Q: What does GGA-PBEsol give for BaPdRhGe2 in F222 (I-4m2 order)?
A: The volume per atom is 21.0 Å³/atom.

Q: What does r²SCAN give for ordered Ba0.5Ca0.5Se0.5Te0.5 in Cm, monoclinic?
A: The volume per atom is 34.6 Å³/atom.